According to r2SCAN, La₂Rh₂Au [Cmmm] has a G-modulus of 17 GPa and an elastic modulus of 47 GPa.

According to r2SCAN, bismuth pyrotitanate (Bi₂Ti₂O₇) [P2₁2₁2₁] has a G-modulus of 53 GPa and an elastic modulus of 139 GPa.

According to r2SCAN+rVV10, CsSc3Zr4N8 [R-3m] has a G-modulus of 117 GPa and an elastic modulus of 291 GPa.

At the r2SCAN level, Ta₂ZnN [P-3m1] shows a G-modulus of 106 GPa and an elastic modulus of 272 GPa.

At the r2SCAN+rVV10 level, RbLi11TaSb3S16 [P-1] shows a G-modulus of 11 GPa and an elastic modulus of 29 GPa.

According to r2SCAN, Rb₂BeSiO₄ [P6₃mc] has a G-modulus of 65 GPa and an elastic modulus of 161 GPa.

At the r2SCAN level, DyRhIn [P-62m] shows a G-modulus of 32 GPa and an elastic modulus of 87 GPa.

At the r2SCAN+rVV10 level, BiInF6 [R-3] shows a G-modulus of 14 GPa and an elastic modulus of 36 GPa.

According to r2SCAN, Nd₂₃Al₆Zr₅N₂₄ [P-3m1] has a G-modulus of 88 GPa and an elastic modulus of 216 GPa.

According to r2SCAN, PdHf₂S₄ [C2/m] has a G-modulus of 28 GPa and an elastic modulus of 75 GPa.

At the r2SCAN level, BiScTeO6 [P-31c] shows a G-modulus of 65 GPa and an elastic modulus of 168 GPa.

According to r2SCAN+rVV10, tetragonal yttrium dicarbide [I4/mmm] has a G-modulus of 48 GPa and an elastic modulus of 128 GPa.

According to r2SCAN, CoNi7Si8 [P-1] has a G-modulus of 93 GPa and an elastic modulus of 238 GPa.

At the r2SCAN level, Y4Ru3Pt9 [Pm-3m] shows a G-modulus of 80 GPa and an elastic modulus of 208 GPa.

At the r2SCAN level, HfZr₃C₄ [Pm-3m] shows a G-modulus of 177 GPa and an elastic modulus of 425 GPa.

At the r2SCAN+U+rVV10 level, Cs₂Cu₃O₄ [R-3m] shows a G-modulus of 17 GPa and an elastic modulus of 46 GPa.

According to r2SCAN+rVV10, (N₂Se₂S)(CF₃SO₃) [P2₁/c] has a G-modulus of 10 GPa and an elastic modulus of 25 GPa.

At the r2SCAN level, LuIn₃O₆ [P-3] shows a G-modulus of 69 GPa and an elastic modulus of 183 GPa.

At the r2SCAN level, lanthanum vanadate (LaVO₄) [Pbcn] shows a G-modulus of 42 GPa and an elastic modulus of 112 GPa.

According to r2SCAN, Rb₂Ba₄Nb₁₁O₂₂ [I4/mmm] has a G-modulus of 75 GPa and an elastic modulus of 190 GPa.

According to PBEsol, LuIr2B2 [I4/mmm] has a G-modulus of 129 GPa and an elastic modulus of 315 GPa.

At the r2SCAN level, L12 ZrIr3 [Pm-3m] shows a G-modulus of 166 GPa and an elastic modulus of 417 GPa.

At the r2SCAN level, Ca₄CdO₅ [I4/mmm] shows a G-modulus of 76 GPa and an elastic modulus of 190 GPa.

At the PBEsol level, NaScTe [I4/mmm] shows a G-modulus of 18 GPa and an elastic modulus of 46 GPa.